First-principles data

Compound; Symmetry; System; Method; Remark; Result
Hf4SnS7Se3; P3m1; Bi substituting for Hf (site 3 of 4), 1 in 12; rVV10; -; "computed widest gap near the Fermi level 0.459 eV; computed gap between filled and empty levels 0.000 eV"
Zr4SiC2; Cmcm, No. 63; B_C center, 1 in 8; DFT-PBEsol; doubtful: it relaxed to a cell whose proportions differ from the given one's by over 8%; substitution energy 0.9 eV
Ti2Ga; I4/mmm, No. 139; Ti_Ga^{0} center, 27-atom cell; DFT-r2SCAN; -; "mean outward shift of the defect site's first shell of neighbours 0.032 Å; largest shift of a host atom 0.207 Å"
Cd4HgZn3Se8; P3m1; S substituting for Se (site 4 of 8), 1 in 24; PET-OMat-S+D3(BJ) (machine-learned potential); -; substitution energy -0.4 eV